DFT results

We ran r2SCAN on ThIn3 [Pm-3m] and found that its formation enthalpy is -0.5 eV/atom.